O6OsSrTi in C2, monoclinic / r2SCAN meta-GGA / average spin moment per Os atom including induced moments: 2 μ_B